Calculated properties

ωB97X-D3(BJ) gives gaseous Ti(MeCp)I3 (name: triiodo(methylcyclopentadienyl)titanium) a zero-point energy of 3.178 eV. ωB97X-D3(BJ) gives gaseous TaCl4(NSi2H6)⁺ (doublet, cation of: tetrachloro(disilylamido)tantalum) a zero-point energy of 1.695 eV.